Simulation summary

| Crystal | Space group | Method | Result |
|---|---|---|---|
| MgAgInSe₃ | Cm, #8 | r²SCAN | average bond length from Se to its 4 closest atoms 2.613 Å |
| Ag4Cd2Ge2SeSTe6 | Pm | r²SCAN | average bond length from Se to its 4 closest atoms 2.632 Å; average bond length from S to its 4 closest atoms 2.514 Å |
| Mg₃Se₂S | Pm, #6 | HSE06 | average bond length from Se to its 4 closest atoms 2.564 Å; average bond length from S to its 4 closest atoms 2.472 Å |
| Zn₃STeSe | Cc, #9 | HSE06 | average bond length from Se to its 4 closest atoms 2.480 Å; average bond length from Te to its 4 closest atoms 2.630 Å |